crystal; system; method; remark; quadrupole coupling C_Q of ⁷¹Ga [MHz]
amorphous InGaZnO4 generated with a cooling rate of 3 K/ps; Ga atom (bonded to 5 O at 1.84 to 2.29 Å), defect-free, melt-quenched sample 4; LAK on r²SCAN geometries; "such values missed their lab check; a learned potential made the glass"; 17.5